Within DFT-HSE06, AgReO₂F₄ in P4̄2₁m is found to have a theoretical energy gap of 3.4 eV.